- CoPtSi (No. 62): r2SCAN, with independent particles film's extinction coefficient k at 193 nm 1.96, film's refractive index n at 193 nm 2.25, thickness for an optical density of 3 at 193 nm 53 nm
- PrBr2 (No. 139): r2SCAN, with independent particles film's extinction coefficient k at 193 nm 1.42, film's refractive index n at 193 nm 2.97
- NaBaMgGeN3 (C2/m): r2SCAN with the gap of HSE06, with independent particles film's extinction coefficient k at 193 nm 1.34, film's refractive index n at 193 nm 2.49
- CsHTe (No. 87): r2SCAN+rVV10 with the gap of HSE06, with independent particles film's extinction coefficient k at 193 nm 0.98, film's refractive index n at 193 nm 1.74
- Cu3TaO4 (No. 197): r2SCAN+U with the gap of HSE06, with independent particles film's extinction coefficient k at 193 nm 1.10, film's refractive index n at 193 nm 1.81
- BaZnOSe (R3m): r2SCAN with the gap of HSE06, with independent particles film's extinction coefficient k at 193 nm 1.13, film's refractive index n at 193 nm 2.52
- Ge2As2S7 (No. 2): r2SCAN with the gap of HSE06, with independent particles film's extinction coefficient k at 193 nm 1.48, film's refractive index n at 193 nm 2.49
- Ge4SiO4Te2Se4 (No. 82): r2SCAN with the gap of HSE06, with independent particles film's extinction coefficient k at 193 nm 1.38, film's refractive index n at 193 nm 2.30
- Li2ScZrSb8O15N (No. 5): r2SCAN+rVV10 with the gap of HSE06, with independent particles film's extinction coefficient k at 193 nm 1.16, film's refractive index n at 193 nm 2.17
- Y2Ag7O2Br7Cl2 (No. 139): r2SCAN with the gap of HSE06, with independent particles film's extinction coefficient k at 193 nm 1.26, film's refractive index n at 193 nm 1.96
- B19 WIr (Pmma): r2SCAN, with independent particles film's extinction coefficient k at 193 nm 2.90, film's refractive index n at 193 nm 1.58, thickness for an optical density of 3 at 193 nm 37 nm
- PrOs2Si2 (I4/mmm): r2SCAN, with independent particles film's extinction coefficient k at 193 nm 2.11, film's refractive index n at 193 nm 2.33, thickness for an optical density of 3 at 193 nm 49 nm
- ReOsAl (I4mm): r2SCAN, with independent particles film's extinction coefficient k at 193 nm 2.38, film's refractive index n at 193 nm 1.59, thickness for an optical density of 3 at 193 nm 45 nm
- Ni2CrWO8 (No. 59): r2SCAN with the gap of HSE06, with independent particles film's extinction coefficient k at 193 nm 1.11, film's refractive index n at 193 nm 2.27
- CaMnSb3 (No. 57): r2SCAN, with independent particles film's extinction coefficient k at 193 nm 2.06, film's refractive index n at 193 nm 1.14, thickness for an optical density of 3 at 193 nm 54 nm
- Mn3GaO6 (No. 206): r2SCAN with the gap of HSE06, with independent particles film's extinction coefficient k at 193 nm 1.09, film's refractive index n at 193 nm 2.51